Computed values

Compound; System; Functional; Remark; Result
F-terminated Si(100)-(2×1), one F per dimer atom; "etch step F2(g) → F (on a further Si and a further Si) + F (on a further Si), with the surface's Si-Si parted (the first reaction of F2 near the Si-Si back bond of (*Si)SiF3; once the site has reacted with 2 F2; Ge in place of one of the site's Si neighbours), A = 1.18 nm² per surface cell"; RPBE//r²SCAN+rVV10; not checked against measurements; energy of adsorption before the reaction step (negative if bound) 0.12 eV
OH-terminated α-cristobalite SiO₂(101), 4.9 single SiOH/nm²; "reaction O-SiH2I* + O3 → O-SiHI(OOOH)* (oxidant's insertion; following O-H* + SiH2I2 → O-SiH2I* + HI; the grafted Si is bonded to one O of the surface), lateral cell area of 1.63 nm²"; RPBE//r²SCAN+rVV10; not checked against measurements; "energy of adsorption before reaction, with negative values for bound states 0.06 eV; E_rxn (product vs. separated reactants) -2.92 eV"